First-principles data

formula	symmetry	system	functional	result
β-germanium nitride	-	-	PBEsol	lowest optical phonon at the zone centre (negative if imaginary) 105.0 cm⁻¹; mean electronic relative permittivity 5.186
Zn₃S₂Te	P3m1	-	LDA	shear modulus (Hill average) 31.83 GPa; Young's modulus (Hill average) 83.07 GPa; elastic constant C11 120.2 GPa; elastic constant C12 47.15 GPa; elastic constant C13 42.22 GPa
Sn₃Se₄Te₂	P-3m1	-	PBE+D3(BJ)	lattice constant a 3.903 Å; lattice constant c 18.39 Å; density 6.345 g/cm³; mean distance to the nearest neighbour 2.809 Å; shortest distance from Sn to its first shell of neighbours 2.745 Å; longest distance from Sn to its first shell of neighbours 2.928 Å
ordered MoSe₀.₅Te₁.₅	P3m1	+0.75% (0001) biaxial strain	PBE+D3(BJ)	mean electron mass 0.48 m_e
Na3As-type rubidium arsenide	P6₃/mmc	-1% (0001) biaxial strain	MACE-MPA-0 (machine-learned potential)	lowest optical phonon at the zone centre (negative if imaginary) 35.73 cm⁻¹
BaTi₂SnO₆	Fm-3m	-	PBEsol	lowest optical phonon at the zone centre (negative if imaginary) -174.1 cm⁻¹
NbFeBi	F-43m	on the lattice of NbFeSb	WC	net moment 0.00 μB/atom
K₂LiV₃F₁₂	R-3m	-	r2SCAN	net moment 0.33 μB/atom